{"compound": "CdNi₂F₇", "space_group": "C2/c", "method": "r2SCAN+U", "net magnetization [μB/atom]": 0.00}
{"compound": "LiHS", "space_group": "Pmc2₁", "method": "r2SCAN+rVV10", "net magnetization [μB/atom]": 0.00}
{"compound": "Ti3Nb2RhSn3", "space_group": "P63/mcm", "method": "r2SCAN meta-GGA", "net magnetization [μB/atom]": 0.07}
{"compound": "ScInS₂", "space_group": "R3̄m", "method": "r2SCAN meta-GGA", "net magnetization [μB/atom]": 0.00}